tetragonal MgLa2S4 (space group I-42d) by r²SCAN -> n(La 5d) per atom summed over filled states 1.8, n(La 4f) per atom summed over filled states 0.2, La 4f-band center vs. VBM (occupied states) -1.36 eV, n(S 3p) per atom summed over filled states 4.9, S 3p-band center vs. VBM (occupied states) -1.85 eV
hexagonal SnCo2Sc (space group P63/mmc) by r²SCAN -> average Sc Bader charge 1.47 e, average Co Bader charge -0.61 e, average Sn Bader charge -0.25 e
hexagonal V6HfP4 (space group P-6m2) by r²SCAN -> local magnetic moment on Hf 0.10 μ_B
monoclinic Co3CdP8O24 (space group C2) by r2SCAN+U -> maximum spin moment within an atomic sphere 2.65 μ_B
triclinic C14H13ClN2PdS (space group P-1) by r2SCAN+rVV10 -> ΔEf 0.0 eV atom⁻¹
orthorhombic Cr2YC2 (space group Fddd) by r²SCAN -> position of the reflectivity dip 440 nm, reflectance at the local minimum of the reflection spectrum 36 %
orthorhombic ZnIrRh4 (space group Pmmm), Ir-193 Mossbauer data by r²SCAN -> δ(Ir) relative to metallic Ir 0.62 mm/s
CsCrCl3 (space group C2/c) by r2SCAN+U+rVV10 -> energy above hull (E_hull) 0.0 meV per atom, volumetric mass density 3.53 g/cm³
tetragonal SnCaSe2 (space group P4/nmm) by r2SCAN+rVV10 -> B/G 1.68, longitudinal wave velocity 4.31 km/s, transverse sound velocity 2.48 km/s, Debye-averaged speed of sound 2.76 km/s, θD 275 K, minimum lattice thermal conductivity κ_min 0.58 W/m-K
tetragonal Bi2Ba3O6 (space group I4/mmm) by r²SCAN -> mean atoms-in-molecules (AIM) basin volume for Ba 25.5 Å3, mean atoms-in-molecules (AIM) basin volume for Bi 18.9 Å3, mean atoms-in-molecules (AIM) basin volume for O 16.4 Å3
monoclinic NiNbSe2 (space group P21/c) by r2SCAN+rVV10 -> N(EF) 0.29 per eV per atom
tetragonal Y5Ge2Sb (space group I4/mcm) by r²SCAN -> resistivity–mean free path product along the worst axis 43.5 ×10⁻¹⁶ Ω m², spin polarization P of the electric current 41 %